Calculations on Cl1 Cs1 O2 [Cmcm] ((100) biaxial strain, ε = +3%) with GGA-PBEsol yield a directional harmonic mean hole mass ⟨1/mh*⟩⁻¹ of 2.063 m0, an elastic strain energy of 1.748 meV per atom and an average in-plane stress (tensile positive) of 0.506 GPa.
With HSE06+D3(BJ), we obtain for C5H10CdN4O4S2 [P212121] (remark: doubtful) a directional harmonic mean hole mass ⟨1/mh*⟩⁻¹ of 6.019 m0.